First-principles data

## OV (q = 0) in 3C-SiC with strain components (+0.8%, −1.2%, 0%)
ΔSCF r2SCAN with transition dipole from the orbitals results
radiative decay lifetime: 27.7 ns